First-principles data

Task: estimate the r²SCAN + spin-orbit coupling result for orthorhombic MgGa2 (Pbam, orthorhombic) (geometry optimized at the r²SCAN level, axis convention c < a < b).
Answer: mean Fermi velocity 8.41 ×10⁵ m/s

Q: What does PBEsol give for the band of the O-H stretch of OH bonded to three In (one mode per cell) at the reacting site after the step O-H* + MoO2Cl2 → O-MoO2Cl* + HCl on hydroxylated (111) facet of bixbyite-structured In2O3 with 3.4 bridged OH groups/nm² (1.8 nm² surface cell) (remark: such values missed their lab check in r2SCAN+rVV10; noisy force constants; the product may have lower forms)?
A: The harmonic wavenumber is 3680 cm-1.